Calculated properties

Calculations on Al(i) in HfAl (Cmcm) with r2SCAN + dilute-defect thermodynamics (remark: not checked against measurements) yield an effective formation energy at low temperature (stoichiometric crystal) of 3.32 eV.

Calculations on CH3C(CH2)CH3* dissociation to CH3C(CH2)CH2* + H* on the Al3Sc(111) surface exposing both Al and Sc with rev-vdW-DF2 (remark: not checked against measurements) yield a reaction energy (each species adsorbed separately) of -0.18 eV.

With DFT-PBEsol, we obtain for C on O's site in a stack of monoclinic HfO2(010) between TiN(001) electrodes (2.2 Å from the electrode's outer plane at interface 1, at a site bonded to 3 Hf + 1 Ti, 9.4×10¹³ per cm²) (remark: one site in one model; includes another atom's leaving its site) a number of Bader electrons that the electrode gains from the defect of -0.69 and a Bader charge of the C atom of -1.68 e.

Calculations on polar orthorhombic (Pca21) HfO2 with Nd on 6.25% of the cation sites and compensating vacancies on 1.56% of the O sites ((111) film at -2% biaxial strain, one quasi-random Hf30Nd2O63 cell, single domain, axis 1 the long one and 3 along the polarization as counted from fluorite) with r2SCAN+rVV10 (remark: not checked against measurements) yield a piezoelectric constant e33 of -1.58 C/m², a piezoelectric constant e31 of -1.09 C/m², a piezoelectric constant e32 of -1.56 C/m², a piezoelectric constant e15 of -0.06 C/m² and a piezoelectric constant e24 of 0.65 C/m².

With rev-vdW-DF2, we obtain for the reaction Ti(N(CH3)2)* → Ti(CH3NCH2)* + H* on Si/Ti-terminated C54-TiSi2(131) (axes a < b < c) (remark: this method puts whole depositions too far uphill) a reaction energy (each species adsorbed separately) of 0.27 eV.

With r2SCAN+rVV10, we obtain for Ta(NMe2)5 adsorbed on AlN(0001), with NH2 on three in four of the top Al atoms and NH3 on the rest (coverage 1.00 per nm², intact) (remark: the slab has an unscreened polarization field) a net Bader charge on the adsorbate of 0.00 e and a vacuum level shift on adsorption of -0.31 eV.

With RPBE//rev-vdW-DF2, we obtain for TiI* -> Ti* + I* on TiN(100) terminated by both N and Ti (remark: this method puts whole depositions too far uphill) a reaction energy (each species adsorbed separately) of 1.00 eV.

Calculations on interstitial O in a TaN(001)/m-HfO2(001)/TaN(001) stack (1.9 Å from the electrode's outer plane at interface 1, 7.5×10¹³ per cm²) with DFT-PBEsol (remark: one site in one model; the defect moves or rebonds away from this site; not checked against measurements) yield a formation energy at the electrode's Fermi level (against O2 molecules) of -6.09 eV.

Calculations on the (11-20) 180° domain wall in wurtzite GaN (the armchair inversion boundary, at -3% biaxial strain across the polar axis) with r2SCAN+rVV10 yield a mean bond length of Ga (inside a domain) of 1.915 Å, a mean bond length of Ga (at the wall) of 1.906 Å and a mean bond length of Ga (at the moving wall's transition state) of 1.901 Å.

With PBE0-D3(BJ), we obtain for the gas-phase reaction cyclo[CH(CH2CH3)CH2CH2CH2CH2CH2] → cyclo[CH2CH2CH2CH2CH2CH] + C2H5 a reaction enthalpy at 298 K of 347.0 kJ/mol and a reaction entropy at 298 K and 1 bar of 204 J/(mol K).

Calculations on the reaction cyclo[C(CH2CH3)(SiCl2)CHCHCHCH]* → (EtCp)* + SiCl2* on Ni-terminated δ-Ni2Si(100) (axes b < a < c) with rev-vdW-DF2 (remark: not checked against measurements) yield a reaction energy (each species adsorbed separately) of -0.12 eV.

With B2GP-PLYP-D3(BJ)//ωB97X-D3(BJ), we obtain for gaseous [CuCl]2 (name: copper monochloride dimer) (remark: not checked against measurements) an adiabatic ionization energy of 8.88 eV, a vertical electron affinity of 0.69 eV, an adiabatic electron affinity (the anion is rearranged) of 1.71 eV and an anion vertical detachment energy (the anion is rearranged) of 2.30 eV.

With ωB97M-V//ωB97X-D3(BJ), we obtain for gaseous BF3(thf) (name: trifluoro(tetrahydrofuran)boron) a change in the cation's energy on relaxing from the neutral's geometry (the cation is in loosely held pieces) of -1.64 eV.

Calculations on an O atom (bonded to 1 In, 1 Ga and 1 Zn; 3.04 Å from the defect) at an O vacancy (charge +2; the missing O was bonded to 1 In, 1 Ga and 1 Zn; nearest metals In at 2.2 Å, Zn at 2.3 Å, Ga at 2.8 Å, Zn at 3.1 Å and Zn at 3.4 Å) in non-crystalline In–Ga–Zn oxide with [In]:[Ga]:[Zn] = 1:1:4 with HSE06 on r2SCAN geometries (remark: such values missed their lab check; a learned potential made the glass) yield a quadrupole coupling C_Q of ¹⁷O of 4.77 MHz.

With DFT-HSE06, we obtain for Mo(i) in cassiterite (SnO2) (remark: this charge state isn't settled) a distance from the Mo atom to its nearest neighbour, O (charge +3) of 2.02 Å and a distance from the Mo atom to its nearest neighbour, O (charge +2) of 2.02 Å.

Calculations on Sb-doped Ge (Fd-3m, 3.4×10²⁰ cm⁻³, 0.781 at.% substitutional Sb) (periodic array of neutral dopants, at the undoped r2SCAN lattice, no spin-orbit coupling, conduction band edge taken at L) with LAK on r2SCAN geometries (remark: the same calculation in HSE06 missed its lab check) yield a theoretical change in the band gap (undoped host with as many electrons in jellium) of -0.004 eV.

Calculations on one Rh atom on free-standing graphene with a single C vacancy whose 3 rim atoms are replaced by N with r2SCAN+rVV10 (remark: not checked against measurements; assumes that the spin changes freely; leaving the opening costs more) yield a barrier to pass through the sheet from where it lands of 2.53 eV.

Calculations on Y-doped tetragonal (P42/nmc) HfO2 with Y on 6.25% of cation sites and compensating vacancies on 1.56% of O sites (stress-free, one quasi-random Hf30Y2O63 cell) with DFT (LDA) (remark: not checked against measurements) yield a mean optical permittivity of 5.16.

Calculations on atomic H adsorbed on Si(100)-(2×1), with one H on each dimer atom (coverage 0.85 per nm²) with r2SCAN+rVV10 (remark: a bond of the surface opens) yield a shortest bond from adsorbate H to surface Si of 1.50 Å.

With DFT-HSE06, we obtain for In(Al) in sapphire (Al2O3) (charge -1, spin 1/2, about C3 symmetry, nucleus: Al with 6 O at 1.82 to 1.99 Å, 3.74 Å from the atom with the most spin, mean of 3 alike) (remark: this charge is never the stable one; the isotropic part lacks core polarization) an isotropic ²⁷Al hyperfine coupling a of 5.76 MHz and an axial ²⁷Al hyperfine coupling b (A∥ = a + 2b) of 0.22 MHz.

With transition-state theory on ωB97M-V//r2SCAN+rVV10 (no better than guessing on published processes), we obtain for the initial uptake of tricarbonyl(trimethylenemethane)ruthenium after the inhibitor butylphosphonic acid (100 Pa; a layer with a one-molecule gap in each cell wherever it stays) on Si(100)-(2×1):H with one H per dimer atom versus amorphous SiO2 with 4.1 OH nm⁻² (precursor at 10 Pa) (remark: r2SCAN+rVV10 missed its lab check on sticking probabilities; first steps on ideal surfaces, not a film's selectivity; one patch of a glass that a learned potential made; the reference surface relaxed to a lower form; the slab has a lower form; this approach missed its lab check on selectivity; uptake on H-terminated Si is rough; uptake on SiO2 may be too high) a log10 of the uptake rate on H-terminated Si over that on SiO2 (150 °C) of -1.5, a log10 of the uptake rate on H-terminated Si over that on SiO2 (250 °C) of -0.8 and a log10 of the uptake rate on H-terminated Si over that on SiO2 (350 °C) of -0.3.

With LAK with a full core hole on r2SCAN geometries, we obtain for an O atom (neighbours Ga at 1.95 Å (which has 3 O), In at 2.23 Å (6 O), In at 2.23 Å (6 O), In at 2.37 Å (6 O); 2.6 Å from the defect) at an O vacancy (charge 0; the missing O was bonded to 1 In and 2 Ga; nearest metals Ga at 1.7 Å, Ga at 1.7 Å, In at 2.5 Å, In at 2.9 Å and Ga at 3.2 Å) in indium gallium oxide (amorphous, 1 In per 1 Ga) (1 eV broadening, energy scale calibrated to ZnO's measured peak) (remark: such values missed their lab check; a learned potential made the glass) an onset of the O K-edge absorption (where the cross-section reaches 0.25 Mb) of 531.65 eV, a centroid of the O K-edge absorption (over 528 to 548 eV) of 537.92 eV, a peak energy of the O K-edge absorption (1st of 2 peaks) of 532.8 eV and a peak energy of the O K-edge absorption (2nd of 2 peaks) of 539.1 eV.

Calculations on the gas-phase silylation MoO2F2 + SiH4 → MoO2(SiH3)F + HF with ωB97X-D3(BJ) (remark: a species has a lower, rearranged form) yield a reaction entropy at 298 K and 1 bar of 17.2 J/(mol K) and a zero-point contribution to the reaction enthalpy of 0.6 kJ/mol.

With r2SCAN + Boltzmann transport with a constant mean free path, we obtain for K4Au7Ge2 (R-3m) (r2SCAN structure) (remark: this method missed its lab check) an apparent carrier density from the size of the mean Hall coefficient at 295 K of 0.620 ×10²² cm⁻³ and a Hall mobility at 295 K per nm of mean free path of 2.37 cm²/(V s).